Computed values

compound & functional & remark & reaction energy (each species adsorbed separately) [eV] \\
\hline
CH3CH2CHCH2(ads) → CH3CHCHCH2(ads) + H(ads) on the Ru(0001) surface & rev-vdW-DF2 & not checked against measurements & -0.39 \\